Computed values

a-InGaZnO<sub>4</sub> at a low density of 5.53 g/cm³, O atom (bonded to 2 Ga and 2 Zn at 1.82 to 2.09 Å), defect-free, melt-quenched sample 3
functional: HSE06 on r²SCAN geometries
remark: such values missed their lab check; a learned potential made the glass; the sign means little, as η is near 1
C_Q(¹⁷O): -2.81 MHz

amorphous phase of In-Ga-Zn-O with 1:1:2 cation stoichiometry, O atom (bonded to 2 In and 1 Ga; to 3 In and 1 Ga without the defect; 3.40 Å from the defect) at an O vacancy (charge 0; the missing O was bonded to 3 In and 1 Zn; nearest metals In at 1.8 Å, Zn at 1.8 Å, In at 2.2 Å, In at 2.9 Å and Zn at 3.7 Å)
functional: DFT-r2SCAN
remark: such values missed their lab check; a learned potential made the glass
C_Q(¹⁷O): 2.20 MHz
EFG asymmetry parameter η: 0.29

non-crystalline In-Ga oxide of metal composition In:Ga = 1:1, O atom (bonded to 3 In and 1 Ga; 3.64 Å from the defect) at interstitial H (charge -1; as H on metal; nearest metals Ga at 1.7 Å, In at 2.0 Å, In at 2.7 Å, Ga at 3.0 Å and In at 3.6 Å)
functional: LAK on r²SCAN geometries
remark: such values missed their lab check; a learned potential made the glass; usually not the lowest form at this charge
C_Q(¹⁷O): -2.59 MHz

amorphous phase of In-Ga-Zn-O with 2:2:1 cation stoichiometry, O atom (bonded to 1 In, 2 Ga and 1 Zn; 4.00 Å from the defect) at interstitial H (charge -1; as H on metal; nearest metals Ga at 1.8 Å, Zn at 1.9 Å, In at 2.0 Å, Ga at 3.3 Å and Zn at 3.7 Å)
functional: DFT-r2SCAN
remark: such values missed their lab check; a learned potential made the glass; usually not the lowest form at this charge
C_Q(¹⁷O): 4.42 MHz
EFG asymmetry parameter η: 0.63

non-crystalline In-Zn oxide of metal composition In:Zn = 1:3, O atom (bonded to 2 In and 2 Zn; to 3 In and 2 Zn without the defect; 2.88 Å from the defect) at an O vacancy (charge 0; the missing O was bonded to 1 In and 3 Zn; nearest metals Zn at 1.7 Å, Zn at 1.9 Å, In at 2.2 Å, Zn at 2.4 Å and Zn at 3.1 Å)
functional: DFT-r2SCAN
remark: such values missed their lab check; a learned potential made the glass; it may ionize in a larger cell
C_Q(¹⁷O): 1.30 MHz
EFG asymmetry parameter η: 0.26

amorphous phase of In-Ga-Zn-O with 4:2:3 cation stoichiometry, O atom (bonded to 3 In and 1 Ga; 2.76 Å from the defect) at an O vacancy holding one H (charge -1; as H on metal; the missing O was bonded to 3 In and 1 Zn; nearest metals In at 1.9 Å, In at 2.2 Å, In at 2.2 Å, In at 2.4 Å and Zn at 2.9 Å)
functional: DFT-r2SCAN
remark: such values missed their lab check; a learned potential made the glass; it may ionize in a larger cell; metals trap two of the electrons, and in HSE06 such forms are almost never as stable as charge +1
C_Q(¹⁷O): 2.05 MHz
EFG asymmetry parameter η: 0.56

amorphous In2O3, O atom (bonded to 4 In; 2.60 Å from the defect) at interstitial H (charge +1; as a hydroxyl; nearest metals In at 2.5 Å, In at 2.6 Å, In at 2.9 Å, In at 3.1 Å and In at 3.3 Å)
functional: DFT-r2SCAN
remark: such values missed their lab check; a learned potential made the glass; the structure isn't a minimum in HSE06
C_Q(¹⁷O): -2.42 MHz
EFG asymmetry parameter η: 0.68

non-crystalline Ga-Zn oxide of metal composition Ga:Zn = 1:2, O atom (bonded to 1 Ga and 2 Zn; 3.24 Å from the defect) at an O vacancy (charge 0; the missing O was bonded to 1 Ga and 2 Zn; nearest metals Zn at 1.4 Å, Ga at 1.5 Å, Zn at 2.2 Å, Ga at 3.2 Å and Ga at 3.5 Å)
functional: HSE06 on r²SCAN geometries
remark: such values missed their lab check; a learned potential made the glass
C_Q(¹⁷O): 4.77 MHz

amorphous phase of In-Ga-Zn-O with 3:1:2 cation stoichiometry, O atom (bonded to 1 In, 1 Ga and 1 Zn at 1.89 to 2.10 Å) (the lower in coupling of 2 such), defect-free, melt-quenched sample 5
functional: r²SCAN with semicore states
remark: such values missed their lab check; a learned potential made the glass
C_Q(¹⁷O): -4.24 MHz

amorphous phase of In-Ga-Zn-O with 10:1:1 cation stoichiometry, O atom (bonded to 3 In; to 4 In without the defect; 3.59 Å from the defect) at an O vacancy (charge 0; the missing O was bonded to 3 In; nearest metals In at 1.3 Å, In at 1.9 Å, In at 2.5 Å, In at 3.6 Å and In at 3.6 Å)
functional: DFT-r2SCAN
remark: such values missed their lab check; a learned potential made the glass; includes a lasting rearrangement of the glass
C_Q(¹⁷O): 4.72 MHz
EFG asymmetry parameter η: 0.77

amorphous In-Zn oxide (In:Zn = 5:1), O atom (bonded to 4 In; 3.40 Å from the defect) at an O vacancy holding one H (charge +1; as H on metal; the missing O was bonded to 3 In and 1 Zn; nearest metals In at 2.0 Å, Zn at 2.5 Å, In at 2.6 Å, In at 2.8 Å and In at 3.0 Å)
functional: LAK on r²SCAN geometries
remark: such values missed their lab check; a learned potential made the glass
C_Q(¹⁷O): 3.30 MHz

amorphous In-Zn oxide (In:Zn = 1:2), O atom (bonded to 2 In and 2 Zn at 1.99 to 2.24 Å), defect-free, quenched sample 1
functional: DFT-r2SCAN
remark: such values missed their lab check; a learned potential made the glass
C_Q(¹⁷O): -2.84 MHz
EFG asymmetry parameter η: 0.82

amorphous Ga2O3, O atom (bonded to 3 Ga; 3.70 Å from the defect) at interstitial H (charge -1; as a hydroxyl; nearest metals Ga at 2.6 Å, Ga at 2.6 Å, Ga at 2.8 Å, Ga at 2.9 Å and Ga at 3.1 Å)
functional: DFT-r2SCAN
remark: such values missed their lab check; a learned potential made the glass; metals trap two of the electrons, and in HSE06 such forms are almost never as stable as charge +1; includes a lasting rearrangement of the glass
C_Q(¹⁷O): 5.63 MHz
EFG asymmetry parameter η: 0.07

amorphous phase of In-Ga-Zn-O with 2:1:1 cation stoichiometry, O atom (bonded to 4 In at 2.08 to 2.60 Å), defect-free, melt-quenched sample 7
functional: DFT-r2SCAN
remark: such values missed their lab check; a learned potential made the glass
C_Q(¹⁷O): 3.67 MHz
EFG asymmetry parameter η: 0.47

amorphous phase of In-Ga-Zn-O with 1:3:2 cation stoichiometry, O atom (bonded to 2 Ga and 2 Zn; 3.24 Å from the defect) at interstitial H (charge -1; as H on metal; nearest metals Zn at 1.9 Å, In at 1.9 Å, Ga at 2.6 Å, In at 2.8 Å and Zn at 2.8 Å)
functional: DFT-r2SCAN
remark: such values missed their lab check; a learned potential made the glass; usually not the lowest form at this charge; includes a lasting rearrangement of the glass
C_Q(¹⁷O): 2.88 MHz
EFG asymmetry parameter η: 0.82

amorphous phase of In-Ga-Zn-O with 3:1:1 cation stoichiometry, O atom (bonded to 2 Ga and 1 Zn; 2.90 Å from the defect) at interstitial H (charge -1; as H on metal; nearest metals Zn at 1.7 Å, In at 1.9 Å, Zn at 2.5 Å, Ga at 3.0 Å and In at 3.1 Å)
functional: DFT-r2SCAN
remark: such values missed their lab check; a learned potential made the glass; usually not the lowest form at this charge
C_Q(¹⁷O): 4.61 MHz
EFG asymmetry parameter η: 0.49

amorphous phase of In-Ga-Zn-O with 2:1:3 cation stoichiometry, O atom (bonded to 1 Ga and 3 Zn; to 1 In and 3 Zn without the defect; 1.70 Å from the defect) at an O vacancy (charge 0; the missing O was bonded to 1 In, 1 Ga and 2 Zn; nearest metals Zn at 1.7 Å, In at 1.7 Å, Ga at 2.0 Å, Zn at 2.4 Å and Zn at 3.5 Å)
functional: DFT-r2SCAN
remark: such values missed their lab check; a learned potential made the glass; it may ionize in a larger cell; includes a lasting rearrangement of the glass
C_Q(¹⁷O): -1.37 MHz
EFG asymmetry parameter η: 0.20

amorphous In-Ga-Zn oxide (In:Ga:Zn = 4:1:1), O atom (bonded to 2 In and 2 Zn; 2.97 Å from the defect) at an O vacancy (charge +2; the missing O was bonded to 3 In and 1 Ga; nearest metals Ga at 2.1 Å, In at 2.5 Å, In at 2.5 Å, In at 2.6 Å and Zn at 2.8 Å)
functional: LAK on r²SCAN geometries
remark: such values missed their lab check; a learned potential made the glass; the sign means little, as η is near 1
C_Q(¹⁷O): 1.39 MHz